Mo self-diffusion along the Σ3 (112)[1-10] symmetric tilt grain boundary in bcc Mo | RPBE (remark: the same calculation in r2SCAN missed its lab check) | Mo monovacancy formation energy: 2.46 eV | molybdenum self-interstitial formation energy: 4.98 eV